When a (111) slab of HfC (space group Fm-3m) (16.1 Å slab, with a stepped cut in a cell of 6.56 × 6.56 Å at 60°) is calculated with r2SCAN meta-GGA (remark: r2SCAN probably overstates the clean faces' magnetism; may depend on the slab's thickness), the vacuum work function (the lower of its 2 distinct values) is 4.7 eV and the vacuum work function (the higher of its 2 distinct values) is 4.9 eV.